First-principles data

DFT (PBEsol) run on Cs2PtAuO6 [Fm-3m], at 5 GPa finished: D(E) averaged from about 0.2 eV below to about 0.2 eV above E_F = 1.101 states/eV per atom
DFT (PBEsol) run on CoFe [I41/amd] finished: lattice parameter a = 3.449 Å, lattice constant c = 7.267 Å, mass density = 8.821 g/cm³, mean NN distance = 2.439 Å, smallest separation between any cobalt atom and another atom = 2.439 Å; vs experiment: CoFe (wairauite, Pm-3m): density 8.23 g/cm³ (calculated from X-ray cell)
GFN1-xTB (tight binding) run on Mo3WS8 [Imm2] (remark: doubtful: it relaxed to a cell whose proportions differ from the given one's by over 8%) finished: harmonic mean of the directional hole effective masses = 0.942 m_0, Voigt–Reuss–Hill shear modulus = 27.93 GPa, E_Hill = 71.81 GPa, Poisson's ratio (Voigt–Reuss–Hill average) = 0.286
DFT (PBE) run on Hf4S3Se3Te2 [Pm] finished: D(E) averaged from about 0.4 eV below to about 0.4 eV above E_F = 0.166 states/eV per atom